DFT results

Q: What does r²SCAN give for a Ga-for-Mo substitution (Ga_Mo) in MoP (No. 187) (chemical-potential range limited by precipitation of the pure elements or by vacancies forming spontaneously, without other compounds as competing phases) (remark: not checked against measurements)?
A: The solution energy (Mo-rich, Ga from bulk Ga) is 3.60 eV and the solution energy (P-rich, Ga from bulk Ga) is 2.19 eV.

Task: estimate the RPBE//rev-vdW-DF2 result for the reaction IrCl3* + Si* → IrCl2* + SiCl* on Si-terminated IrSi(011) (axes b < a < c) precovered with 7.6 Si per nm² (slab cell with a surface area of 1.57 nm²) (remark: an adsorbed state may be short-lived; it may split as it lands; the surface itself rearranges).
Answer: activation barrier from the separately adsorbed reactants 0.70 eV

Q: What does r²SCAN on r²SCAN+rVV10 geometries give for a C atom (in C5H7NiO2; bonded to 3 H and C; one of 2 alike) of the adsorbed product of the step Si-H* + Ni(acac)2 → Si-Ni(acac)* + Hacac on H–Si(100)(2×1) with one Si–H bond per dimer atom (surface concentration Γ = 0.85 nm⁻²) (remark: the product may have lower forms)?
A: The Bader charge of C (ground state) is 0.02 e, the Bader charge of C (with the core hole, counting its charge) is -1.12 e and the adsorbate's gain of Bader electrons with the core hole (which overstates the charge transfer) is 0.27.

Q: What does r²SCAN+rVV10 give for an Au-for-Ge substitution (Au_Ge) in α-GeSe (No. 62)?
A: The Bader charge of the Au atom (defect charge 0) is 0.04 e, the Bader charge of the Au atom (defect charge -1) is -0.04 e and the Bader charge of the Au atom (defect charge -3) is -0.35 e.